DFT results

With HSE06, we obtain for Rb2SeBr4I2 (space group C2/m, monoclinic) a computed smallest direct gap of 2.290 eV and a hole mass (harmonic mean over directions) of 1.107 m_e.
With DD-RSH-CAM, we obtain for Sn2BaO3 (space group C2/c, monoclinic) a computed smallest direct gap of 2.675 eV.
Calculations on SnCsFBr2 (space group P21/m, monoclinic) (at 1.5 GPa) with HSE03+SOC yield a computed smallest direct gap of 3.398 eV.
Calculations on AlCdLiTe3 (space group Cm, monoclinic) with SCAN yield a computed smallest direct gap of 1.722 eV.
Calculations on Al3N2P (space group P31m) with r2SCANh yield a computed smallest direct gap of 2.655 eV.
With DD-RSH-CAM, we obtain for CuKCl2 (space group I-42d, tetragonal) a computed smallest direct gap of 5.303 eV.
With r2SCAN+D3(BJ), we obtain for PtSSe (space group C2/m, monoclinic) (+2.4% biaxial strain in the (100) plane) a computed smallest direct gap of 1.001 eV.
With mBJ, we obtain for ordered Cd0.4Zn0.6S (space group R3m, rhombohedral) a computed smallest direct gap of 2.801 eV.
Calculations on ordered Cd0.8Zn0.2S0.8Se0.2 (space group R3m, rhombohedral) with HSE06 yield a computed smallest direct gap of 2.135 eV.
Calculations on RhGaS (space group Pmn21) (+1% uniaxial strain along [010]) with HISS yield a computed smallest direct gap of 1.210 eV, an energy relative to the unstrained cell of 1.035 meV/atom and a uniaxial stress, positive in tension of 2.096 GPa.
Calculations on ZnAgAsO4 (space group Cmcm) with MN12-SX yield a computed smallest direct gap of 3.114 eV.
With evGW0@r2SCAN, we obtain for PtK2S2 (space group Cmc21, orthorhombic) (at 3 GPa) a computed smallest direct gap of 3.529 eV.